With r2SCAN+SOC, we obtain for the (110) surface of C1 N2 Nb2 Ti1 (I4/mmm, tetragonal) (6.5 Å film) (remark: doubtful: it includes the strain energy of another functional's geometry) a surface energy σ of 1.64 J m⁻².
With MGGAC, we obtain for Cu on the Pt site (CuPt) in Mg2 Pt1 Sn1 (P4/mmm, tetragonal) (1 in 8) a density of states within about 0.4 eV of the Fermi energy of 0.319 states/eV per atom.